Simulation summary

[DFT (r2SCAN)] GaAl₂N₃ [#9]: highest polar longitudinal frequency = 866 cm-1
[r2SCAN and r2SCAN+rVV10] Sr₅Bi₂O₂ [#123]: highest polar longitudinal frequency = 364 cm-1